{"compound": "HfZrO4 (HZO)", "space_group": "Pc, #7", "system": "Ta on the Hf site paired with Al on the Hf site, polar orthorhombic phase, Hf and Zr in alternate (001) planes, charge +1, spin 1/2, about C1 symmetry, nucleus: Ta with 7 O at 1.92 to 2.28 Å, part of the defect, 4.18 Å from the atom with the most spin", "method": "DD-PBE0 on HSE06 geometries", "remark": "transition-metal guests' couplings missed their lab check; the PAW potential made test molecules' isotropic parts too large; the isotropic part lacks core polarization", "isotropic hyperfine coupling constant of ¹⁸¹Ta [MHz]": -0.02}